amorphous P0.7Si0.3O2.01N0.22/GaN insulator-semiconductor interface / dielectric-dependent PBE0 (remark: a learned potential made the glass) / theoretical energy gap of the insulator 8.864 eV
amorphous SiO1.45N0.36/Si insulator-semiconductor interface / dielectric-dependent PBE0 (remark: a learned potential made the glass; this method failed its lab check) / theoretical energy gap of the insulator 7.399 eV
amorphous Ta0.9Sn0.1O2.45 on 4H-SiC / dielectric-dependent PBE0 (remark: a learned potential made the glass) / theoretical energy gap of the insulator 5.657 eV
amorphous Nb0.9Ga0.1O2.4/InGaAs2 insulator-semiconductor interface / dielectric-dependent PBE0 (remark: a learned potential made the glass; this method failed its lab check) / theoretical energy gap of the insulator 5.408 eV
amorphous Si0.6Sr0.4O1.6/GaN insulator-semiconductor interface / dielectric-dependent PBE0 (remark: a learned potential made the glass) / theoretical energy gap of the insulator 7.717 eV
amorphous Hf0.8Ge0.2O2/Si3Ge insulator-semiconductor interface / dielectric-dependent PBE0 (remark: a learned potential made the glass; this method failed its lab check) / theoretical energy gap of the insulator 6.069 eV
amorphous Zr0.9Al0.1O1.95 on AlGaAs2 / dielectric-dependent PBE0 (remark: a learned potential made the glass; this method failed its lab check) / theoretical energy gap of the insulator 5.645 eV
amorphous B0.6Ga0.4O1.5/GaP insulator-semiconductor interface / dielectric-dependent PBE0 (remark: a learned potential made the glass; this method failed its lab check) / theoretical energy gap of the insulator 7.347 eV
amorphous LaO0.91N0.39/InSb insulator-semiconductor interface / dielectric-dependent PBE0 (remark: a learned potential made the glass; this method failed its lab check) / theoretical energy gap of the insulator 2.800 eV
amorphous Ga0.8Ge0.2O1.6/Si insulator-semiconductor interface / dielectric-dependent PBE0 (remark: a learned potential made the glass; this method failed its lab check) / theoretical energy gap of the insulator 4.819 eV
amorphous Ga0.8Nd0.2O1.5/single-layer WSe2 insulator-semiconductor interface / dielectric-dependent PBE0 (remark: a learned potential made the glass; this method failed its lab check; 4f levels left out) / theoretical energy gap of the insulator 5.021 eV
amorphous Zr0.9Mg0.1O1.9/4H-SiC insulator-semiconductor interface / dielectric-dependent PBE0 (remark: a learned potential made the glass) / theoretical energy gap of the insulator 5.520 eV
amorphous SnTiO4 on 4H-SiC / dielectric-dependent PBE0 (remark: a learned potential made the glass) / theoretical energy gap of the insulator 4.482 eV
amorphous Mg0.6Hf0.4O1.4/GaN insulator-semiconductor interface / dielectric-dependent PBE0 (remark: a learned potential made the glass) / theoretical energy gap of the insulator 6.214 eV
amorphous Be0.5Si0.5O1.29N0.14/Si insulator-semiconductor interface / dielectric-dependent PBE0 (remark: a learned potential made the glass; this method failed its lab check) / theoretical energy gap of the insulator 8.281 eV
amorphous Hf0.9La0.1O1.67N0.19 on 3C-SiC / dielectric-dependent PBE0 (remark: a learned potential made the glass; this method failed its lab check) / theoretical energy gap of the insulator 5.104 eV